Calculations on CaMg8Pd4 (I4/mmm) with r2SCAN yield a ρ(300 K) for 8 nm × 8 nm wire (r2SCAN, SOC-corrected where applicable) of 22.2 micro-ohm cm, a Drude relaxation time at 300 K (r2SCAN, with any spin-orbit correction) of 18.7 fs, a phonon contribution to the resistivity at 77 K from Ziman's formula with the r2SCAN functional and any spin-orbit coupling (SOC) correction of 1.40 micro-ohm cm, a r2SCAN plasma energy including any spin-orbit correction of 5.49 eV, a phonon-limited TCR at 300 K (r2SCAN, including any SOC correction) of 0.365 % per K and a resistivity anisotropy ρ_max/ρ_min (r2SCAN, with any spin-orbit correction) of 2.05.